Simulation summary

## bulk tetragonal (P42/nmc) ZrO2
one-shot HSE06 on r2SCAN+rVV10 orbitals and geometries results
remark: not checked against measurements
energy relative to the bulk monoclinic (P21/c) phase: 96.6 meV per cation